Simulation summary

Crystal; Case; Method; Remark; log10 uptake-rate ratio, Cu(111) over SiOCH, at 150 °C (lower bound); log10 uptake-rate ratio, Cu(111) over SiOCH, at 250 °C (lower bound); log10 uptake-rate ratio, Cu(111) over SiOCH, at 350 °C (lower bound); Maximum log10 ratio of uptake rates, Cu(111) over SiOCH, at 150 °C (upper bound); Maximum log10 ratio of uptake rates, Cu(111) over SiOCH, at 250 °C (upper bound); Maximum log10 ratio of uptake rates, Cu(111) over SiOCH, at 350 °C (upper bound)
clean Cu(111) vs. SiOCH modelled as methylated a-SiO2 with 2.8 Si-CH3/nm² and 1.4 OH/nm²; "initial uptake of bis(ethylcyclopentadienyl)ruthenium after the inhibitor hexamethyldisilazane (100 Pa; a layer with a one-molecule gap in each cell wherever it stays, which leaves SiOCH with none), precursor pressure at the surface 10 Pa"; transition-state theory on optB88-vdW//r2SCAN+rVV10 (no better than guessing on published processes); "r2SCAN+rVV10 missed its lab check on sticking probabilities; first steps on ideal surfaces, not a film's selectivity; one patch of a glass that a learned potential made; the limits are for a further step that takes 1 s or no time; the slab may have a lower form; this approach missed its lab check on selectivity; uptake on Cu(111) may be too high; uptake on SiOCH may be too high"; 9.4; 9.8; 7.6; 18.1; 13.2; 10.4